Simulation summary

formula, space group, system, theory, a-axis length [Å], lattice parameter b [Å], c lattice constant [Å], mass density [g/cm3], mean nearest-neighbour (NN) spacing [Å], minimum first-shell distance around Ga [Å]
Mn6GaAl, No. 65, (001) plane strained biaxially by +0.8%, DFT (PBEsol), 5.314, 6.930, 5.248, 7.327, 2.547, 2.546